First-principles data

TiPdSi2 [No. 31], (100) slab, 7.8 Å thick film by DFT-PBE → DOS within ~0.2 eV of EF 0.479 states/eV per atom
WMo2 [No. 69], (001) slab, 6.7 Å thick film by LDA (VWN) → DOS within ~0.2 eV of EF 1.001 states/eV per atom
BiTaSe4 [No. 8], isolated sheet, 2-layer by PBE+D3(BJ) → DOS within ~0.2 eV of EF 0.274 states/eV per atom
Ni2GeSi [No. 26], (010) slab, 5.7 Å thick film by DFT-PBE → DOS within ~0.2 eV of EF 0.647 states/eV per atom
VSi [No. 38], (010) slab, 10.5 Å thick film by DFT-PBEsol → DOS within ~0.2 eV of EF 0.691 states/eV per atom
NbW2S6 [No. 8], isolated sheet, 2-layer by DFT (r2SCAN) → DOS within ~0.2 eV of EF 0.309 states/eV per atom
full-Heusler Ni2MnSn by DFT-PBE → DOS within ~0.2 eV of EF 0.615 states/eV per atom, Fermi velocity averaged over the Fermi surface 4.588 10⁵ m/s, spin polarization near the Fermi level -25.45 %, largest single-site spin moment (m_max) 3.648 μB
PtPdSi2 [No. 26], (010) slab, 6.1 Å thick film by DFT (LDA) → DOS within ~0.2 eV of EF 0.465 states/eV per atom
CuAl2-type Zr2Rh, (101) slab, 4.2 Å thick film by DFT (r2SCAN) → DOS within ~0.2 eV of EF 1.148 states/eV per atom
Pt3S2Se4 [No. 12], (010) slab, 7.4 Å thick film by DFT-PBE → DOS within ~0.2 eV of EF 0.404 states/eV per atom
LuLaTe6 [No. 38], isolated sheet, number of layers: 1 by PBE+D3(BJ) → DOS within ~0.2 eV of EF 0.233 states/eV per atom
Ti3CN2 [P-3m1] by DFT-PBEsol → DOS within ~0.2 eV of EF 0.390 states/eV per atom
CaHfIrZn [No. 216] by DFT-PBEsol → DOS within ~0.2 eV of EF 0.553 states/eV per atom, Fermi velocity averaged over the Fermi surface 5.454 10⁵ m/s, shear modulus (VRH average) 35.09 GPa, isotropic Young's modulus in the Voigt–Reuss–Hill (VRH) scheme 95.86 GPa, C11 164.3 GPa, C12 96.73 GPa
ThRu2Ge2 [No. 139] by DFT-PBEsol → DOS within ~0.2 eV of EF 0.494 states/eV per atom, shear modulus (VRH average) 75.27 GPa, isotropic Young's modulus in the Voigt–Reuss–Hill (VRH) scheme 196.6 GPa, C11 250.8 GPa, C12 150.7 GPa, C13 114.0 GPa
RuIr [P4/mmm], (110) surface, 11.4 Å film by DFT-PBE → DOS within ~0.2 eV of EF 1.194 states/eV per atom
YCuAsP [No. 129] by DFT (r2SCAN) → DOS within ~0.2 eV of EF 0.155 states/eV per atom